the gas-phase oxidative addition TaHCp2 + Si2H6 → TaH(SiH3)2Cp2 was studied in ωB97X-D3(BJ), where its q_Hirshfeld(Ta) in the first reactant equals 0.24 e, its reacting Si–Si bond distance in reactant 2 equals 2.33 Å, its MBO(Si–Si) for the reacting bond in the second reactant equals 0.95 and its Hirshfeld charge of the reacting Si atom in the second reactant equals 0.2 e.